Q: What does r2SCAN+rVV10 give for orthorhombic antipolar ZrO$_{2}$ (space group No. 61, Pbca) containing calcium on 6.25% of its cation sites and charge-balancing oxygen vacancies on 3.12% of its O sites (epitaxially strained to the (001) plane of the polar phase at 0% biaxial strain, in its own lowest-energy orientation, single Zr$_{30}$Ca$_{2}$O$_{62}$ SQS)?
A: The average AIM (Bader) charge of Ca is 1.59 e, the average AIM (Bader) charge of Zr is 2.68 e and the average AIM (Bader) charge of O is -1.35 e.

Task: estimate the r2SCAN+rVV10 result for Ca/W co-doped tetragonal Hf$_{0.5}$Zr$_{0.5}$O$_{2}$ (P42/nmc) with 3.12% Ca and 3.12% W on the cation sites (fully relaxed, single Hf$_{15}$Zr$_{15}$CaWO$_{64}$ SQS).
Answer: average AIM (Bader) charge of Ca 1.59 e, average AIM (Bader) charge of Hf 2.74 e, average AIM (Bader) charge of Zr 2.70 e, average AIM (Bader) charge of W 3.08 e and average AIM (Bader) charge of O -1.35 e